Calculated properties

## Cl adsorption on bare β-Mo₂N(001), coverage of 0.69 × 10¹⁴ cm⁻²
r²SCAN+rVV10 results
remark: the surface is metastable, as it has a lower form; a bond of the surface opens
net atoms-in-molecules (Bader) charge on the adsorbate: -0.65 e
change in work function on adsorption (ΔΦ): 0.15 eV
adsorbate spin magnetic moment from Hirshfeld partitioning (absolute value): 0.00 μB

## H adatom on the Mo(110) surface with an initial NH areal density of 12.5 nm⁻², cell cross-section 1.12 nm^2
rev-vdW-DF2 results
net QTAIM charge on the adsorbate: -0.42 e
ΔΦ_ads: -0.02 eV
harmonic ν_max of the adsorbate: 1242 cm⁻¹

## SiCl₄ on α-cristobalite SiO₂(101) with 2.4 trimethylsiloxy and 2.4 OH groups per nm², undissociated, 0.61 molecules/nm²
r²SCAN+rVV10 results
remark: distant slab atoms move, so it may depend on the cell's size; one of several forms of this termination
net atoms-in-molecules (Bader) charge on the adsorbate: 0.00 e
vacuum-level change caused by the adsorbate: 0.07 eV

## GaEt3 adsorbed on hydroxylated monoclinic HfO2(-111), with 2.3 terminal OH, 2.3 bridging OH and 2.3 H2O per nm², undissociated, 0.76 molecules/nm²
r²SCAN+rVV10 results
remark: a bond of the surface opens
net atoms-in-molecules (Bader) charge on the adsorbate: -0.04 e
vacuum-level change caused by the adsorbate: 0.12 eV

## Ta(NtBu)(NEt2)3 adsorbed on β-Si3N4(0001) with 6.0 F and 6.0 NH per nm², undissociated, 0.67 molecules/nm²
r²SCAN+rVV10 results
net atoms-in-molecules (Bader) charge on the adsorbate: 0.05 e
vacuum-level change caused by the adsorbate: -0.16 eV

## Si(CH₃)₃ adsorbed on Al-terminated theta-CuAl₂(001)
rev-vdW-DF2 results
net QTAIM charge on the adsorbate: -0.51 e
adsorption-induced work function change at a coverage of one adsorbate per 1.46 nm²: -0.01 eV
harmonic ν_max of the adsorbate: 3000 cm⁻¹

## N(ads) on bare W(110), atomic adsorption, coverage of 0.88 × 10¹⁴ cm⁻²
r²SCAN+rVV10 results
net atoms-in-molecules (Bader) charge on the adsorbate: -1.35 e
change in work function on adsorption (ΔΦ): 0.02 eV
adsorbate spin magnetic moment from Hirshfeld partitioning (absolute value): 0.00 μB

## PO adsorbed on Ru(0001)
rev-vdW-DF2 results
net QTAIM charge on the adsorbate: -0.19 e
adsorption-induced work function change at a coverage of one adsorbate per 1.02 nm²: 0.73 eV
harmonic ν_max of the adsorbate: 1184 cm⁻¹

## adsorbed Ta(NH₂)(HI) species on the N-terminated (101̄1) facet of ε-phase TaN
rev-vdW-DF2 results
net QTAIM charge on the adsorbate: 0.60 e
adsorption-induced work function change at a coverage of one adsorbate per 1.12 nm²: -0.59 eV
harmonic ν_max of the adsorbate: 3435 cm⁻¹

## RuCl₂(CO)(ads) on RuAl(100) with Al termination
rev-vdW-DF2 results
net QTAIM charge on the adsorbate: -2.89 e
adsorption-induced work function change at a coverage of one adsorbate per 1.07 nm²: 1.25 eV
harmonic ν_max of the adsorbate: 1531 cm⁻¹

## Co(CO)₂/CoSi₂(110) with mixed Co/Si termination
rev-vdW-DF2 results
remark: some starts fell apart, so it may be short-lived
net QTAIM charge on the adsorbate: -0.39 e
adsorption-induced work function change at a coverage of one adsorbate per 1.21 nm²: 0.36 eV
harmonic ν_max of the adsorbate: 1990 cm⁻¹

## Ta(NtBu)(NEt2)3 adsorbed on Si(111), with one H on each top Si atom, undissociated, 0.65 molecules/nm²
r²SCAN+rVV10 results
net atoms-in-molecules (Bader) charge on the adsorbate: -0.02 e
vacuum-level change caused by the adsorbate: -0.17 eV